F-terminated α-cristobalite SiO₂(101) (4.9 F nm⁻²), etch step (*O)2SiF2 + FNO(g) → (*O)SiF3 + *ONO (FNO breaking the Si-O back bond; once the site has reacted with 1 HF), cell area 1.63 nm²
functional: r2SCAN+rVV10
length of the new Si-F bond in the product: 1.57 Å
length of the new O-N bond in the product: 1.69 Å